orthorhombic RaPb₄Se₅ (Immm, #71) | r2SCAN + SOC | spin splitting ΔE_VB: 0.00 meV | spin-splitting coefficient α_VB: 0.00 eV Å | spin splitting Δ_CB: 0.00 meV | conduction-band spin-splitting constant α: 0.00 eV Å
cubic La₂Y₂Rh₃ (I2₁3, #199) | r²SCAN | occupation n_5d per La atom: 2.2 | normalized first moment of the occupied La 5d projected density of states about E_F: -2.30 eV | occupation n_4f per La atom: 0.2 | normalized first moment of the occupied La 4f projected density of states about E_F: -2.01 eV | occupation n_4d per Y atom: 1.8 | normalized first moment of the occupied Y 4d projected density of states about E_F: -2.19 eV
tetragonal TaNi₄ (I4/m, #87) | r²SCAN | second-order elastic constant C11: 326 GPa | second-order elastic constant C12: 178 GPa | second-order elastic constant C13: 205 GPa | second-order elastic constant C33: 293 GPa | second-order elastic constant C44: 125 GPa | second-order elastic constant C66: 84.7 GPa
Cs2PdAuBr6 (I4/mmm) | r2SCAN+rVV10 | Pd-4d N(E_F) per eV per Pd atom: 0.56 | Au-5d N(E_F) per eV per Au atom: 0.13 | Br-4p N(E_F) per eV per Br atom: 0.13